First-principles data

## monoclinic HfO2 (P21/c), W on Hf's site next to a vacancy of O, charge +2, spin 1, on the O site with 3 Hf at a mean 2.08 Å, about C1 symmetry
DD-PBE0 on HSE06 geometries results
net spin on all the Hf atoms: 0.13 electrons
net spin on all the O atoms: 0.49 electrons
net spin on all the W atoms: 1.37 electrons